Within r2SCAN, the (100) surface of Sr2WO5 (C2/c) (ending in Sr over 2 O, from the bulk band edges) is found to have an E_vac − E_CBM of 0.82 eV. the trigonal Ca3As2 (0001) surface (P-3m1) (top layer Ca, then As, from the bulk band edges) was studied in HSE06, where its E_vac − E_CBM equals 1.21 eV. Within HSE06, the CaIrO3-type MgGeO3 (021) surface (top layer half a plane of Ge, then O, from the bulk band edges) is found to have an E_vac − E_CBM of 3.43 eV. the rhombohedral Sc2(CN2)3 (10-11) surface (R-3c) (top layer CN2, then N, from the bulk band edges) was studied in r2SCAN, where its E_vac − E_CBM equals 3.67 eV.